Within hybrid DFT (HSE06), I6InTi2 (C2) is found to have a theoretical Eg^dir of 1.02 eV and a theoretical Eg^SOC of 0.90 eV.